Simulation summary

NiVO4 in C2/m, (0 0 1) surface plane, 18.0 Å film; DFT (r2SCAN); surface energy 0.45 J/m²
Cd5HgS3TeSe2 in Cm; DFT (r2SCAN); volumetric mass density 5.610 g/cm³; average distance from each atom to its closest neighbor 2.596 angstrom; lattice parameter a 15.91 angstrom; unit-cell edge length b 4.317 angstrom; unit cell dimension c 10.24 angstrom; β (conventional cell) 105.6 °
Mo5Ir4Rh in P4/mmm; DFT (r2SCAN); electronic density of states near the Fermi level (within about 0.4 eV) 0.575 states/eV per atom
Y2NiF8 in C2/m, (1 1 0) surface plane, 16.5 Å film; SOGGA; magnetic moment per atom 0.18 μ_B/atom
Mg2ZrTi in P4mm, (1 1 0) surface plane, 4.2 Å film; DFT-PBEsol; work function φ 3.55 eV
MgVO3 in Cmcm; DFT (LDA); maximum site-projected spin moment 0.986 μ_B
NbMoS2Se2 in Pm, neutral S vacancy (site 3 of 4), 24-atom cell, from the pure elements; PET-MAD-S 1.6 (machine-learned potential) (remark: doubtful: it includes the strain energy of another functional's geometry); formation enthalpy 3.17 eV
La2FePdO6 in R-3, (11-20) surface plane, 8.5 Å film; DFT-PBEsol (remark: not the ground state); VBM depth below vacuum 5.08 eV
TiAu2Zn2 in Cmcm, neutral antisite Ti on the Au sublattice (next to 2 Au, 2 Ti and 8 Zn), 30-atom cell; DFT-PBEsol; electronic density of states near the Fermi level (within about 0.4 eV) 0.589 states/eV per atom
Fr2NaAsBr6 in Fm-3m, (1 1 0) surface plane, 7.8 Å film; PET-MAD-S 1.6+D3(BJ) (machine-learned potential); surface energy 0.28 J/m²
La2Zr2O7 in Fd-3m, Mn-for-Zr substitution, 1 in 8; DFT (r2SCAN); ΔE_sub 5.58 eV
La2PAs in P4/mmm, (1 1 0) surface plane, 12.1 Å film; DFT (r2SCAN); VBM depth below vacuum 3.82 eV